{"formula": "SnGeSi8C10", "sg": "Pm, No. 6", "xc": "LDA", "remark": "doubtful: it includes the strain energy of another functional's geometry", "SnSi4C5–GeSi4C5 mixing energy (R3m endmembers as reference) [meV/atom]": -0.034}